Computed values

crystal	space group	case	functional	remark	result
C$_{3}$S$_{2}$ (carbon subsulfide)	Cmce	pressurized to 0.5 GPa	r2SCAN+D3(BJ)	without LO-TO splitting	highest zone-center phonon frequency 2198 cm-1
LaPdGa2Si	I4mm	-	HSE06	-	volume 19.4 Å³/atom
BaGeTe₂	R3̄m, rhombohedral	-	PBEsol	doubtful: two programs disagree under PBEsol	static dielectric constant 46.3
Al$_{3}$B$_{2}$P$_{3}$As$_{2}$	R3m	+1.5% biaxial strain parallel to (0001), zero out-of-plane strain	PBEsol	-	theoretical band gap 0.47 eV
MgLi$_{2}$SnS$_{4}$	I-42m	-	MACE-MPA-0 (machine-learned potential)	-	elastic constant C44 24.70 GPa; highest zone-centre vibration of the computed cell 362.2 cm⁻¹; Poisson's ratio (Hill average) 0.285; longitudinal speed of sound in a polycrystal 4.836 km/s; transverse speed of sound in a polycrystal 2.653 km/s; elastic Debye temperature 311.9 K
MgZn$_{3}$S$_{2}$Se$_{2}$	R3m	-	r2SCAN	-	static dielectric constant 8.5
NaSbSe$_{2}$	R-3m	(11-20) in-plane biaxial strain of +0.75%	PBEsol+D3(BJ)	-	energy relative to the unstrained cell 0.749 meV/atom; mean in-plane stress, positive in tension 0.640 GPa
RbSnSb	R3m	-	r2SCAN	-	mean electron effective mass 0.09 m_e
Li$_{2}$SnGeSe$_{2}$S$_{2}$	Cm	-	HSE06	-	formation energy -0.80 eV/atom
YCuC$_{2}$	Amm2	-	HISS	-	density of states within about 0.2 eV of the Fermi level 0.154 states/eV per atom; mean Fermi velocity 7.201 10⁵ m/s
ordered Mg$_{0.5}$Cd$_{0.5}$O	R-3m	-	EV93	-	theoretical band gap 1.75 eV
In$_{4}$GaP$_{2}$Sb$_{3}$	R3m	(0001) in-plane biaxial strain of -1%	HSE06	-	volume 29.5 Å³/atom
Mg$_{2}$PdSi$_{2}$	P4/mbm	-	HSE06	-	theoretical band gap 0.00 eV
ordered Zr$_{0.5}$Ti$_{0.5}$S$_{2}$	P2/m	-	r2SCAN+rVV10	-	volume 21.1 Å³/atom
LaRu2Al2	I4/mmm	-	PET-OMAD-S (machine-learned potential)	-	lowest optical phonon at the zone centre (negative if imaginary) 78.80 cm⁻¹
SrErAu2Ga2	P-3m1	-	HSE06	-	volume 22.9 Å³/atom